{"formula": "Ba2Ir2RhAuB4", "sg": "C222, no. 21", "xc": "DFT-r2SCAN", "D_calc [g/cm^3]": 9.358, "mean nearest-neighbour (NN) spacing [Å]": 2.349, "a-axis length [Å]": 5.487, "b-axis length [Å]": 11.82, "unit-cell edge length c [Å]": 5.485, "average nearest-neighbor distance at the 4-coordinate Au site [Å]": 2.258}
{"formula": "MgSn2Bi2", "sg": "Cmc2_1, no. 36", "xc": "DFT-PBEsol", "D_calc [g/cm^3]": 8.069, "mean nearest-neighbour (NN) spacing [Å]": 3.067, "a-axis length [Å]": 5.552, "b-axis length [Å]": 16.48, "unit-cell edge length c [Å]": 6.113, "mean separation ⟨d⟩ between bismuth and its 6 closest neighbors [Å]": 3.156}
{"formula": "Nd2PSb", "sg": "P4/mmm, no. 123", "xc": "DFT-PBEsol", "remark": "not the ground state", "D_calc [g/cm^3]": 6.582, "mean nearest-neighbour (NN) spacing [Å]": 3.027, "a-axis length [Å]": 4.281}
{"formula": "Mn3Pt", "sg": "P4mm", "xc": "DFT-PBEsol", "remark": "not the ground state", "D_calc [g/cm^3]": 12.27, "mean nearest-neighbour (NN) spacing [Å]": 2.489, "a-axis length [Å]": 3.621, "unit-cell edge length c [Å]": 3.717, "average nearest-neighbor distance at the 12-coordinate Pt site [Å]": 2.585}
{"formula": "MgCdPt2In2", "sg": "P-4m2", "xc": "DFT-r2SCAN", "D_calc [g/cm^3]": 9.794, "mean nearest-neighbour (NN) spacing [Å]": 2.744}
{"formula": "NaScSTe", "sg": "Cc, no. 9", "xc": "DFT-r2SCAN", "D_calc [g/cm^3]": 3.662, "mean nearest-neighbour (NN) spacing [Å]": 2.683, "a-axis length [Å]": 8.513, "b-axis length [Å]": 11.44, "unit-cell edge length c [Å]": 5.740, "conventional unit-cell parameter β [°]": 132.4}
{"formula": "TiW2Sb", "sg": "P42/mmc", "xc": "DFT-r2SCAN", "D_calc [g/cm^3]": 13.38, "mean nearest-neighbour (NN) spacing [Å]": 2.616, "a-axis length [Å]": 5.144, "unit-cell edge length c [Å]": 5.040, "average nearest-neighbor distance at the 14-coordinate W site [Å]": 2.966}
{"formula": "Sr8RuIr3", "sg": "Pm-3m, no. 221", "xc": "DFT-r2SCAN", "D_calc [g/cm^3]": 6.080, "mean nearest-neighbour (NN) spacing [Å]": 3.125, "a-axis length [Å]": 7.221, "mean separation ⟨d⟩ between iridium and its 8 closest neighbors [Å]": 3.124, "mean separation ⟨d⟩ between ruthenium and its 8 closest neighbors [Å]": 3.135}